formula  system  functional  remark  ²⁹Si a_iso [MHz]  anisotropic HF interaction constant b for ²⁹Si (defined by A∥ = a + 2b) [MHz]
silicon (Si)  B at an interstitial site (B_{i}), charge 0, spin 1/2, about Cs symmetry, nucleus: Si with 4 Si at 2.34 to 2.35 Å, 3.48 Å from the atom with the most spin, mean of 2 alike  DD-PBE0 on HSE06 geometries  this charge is never the stable one; the isotropic part lacks core polarization  -24.0  -3.00